Computed values

When GaBAl6P8 (space group P1) is calculated with DFT (LDA), the enthalpy of mixing ΔH_mix from the Cc end members GaAl3P4 and BAl3P4 is 4.845 meV atom⁻¹ and the hole effective mass (harmonic mean over directions) is 0.332 mₑ.